Simulation summary

tetragonal B1 In1 Sb2 (space group P$\bar{4}$m2, no. 115), (001) in-plane biaxial strain of +1% by PBE → mean atomic volume 26.8 Å3/atom